Computed values

r2SCAN+rVV10 run on CsRb2I6Br (space group Cm) finished: volume per atom = 44 Å3/atom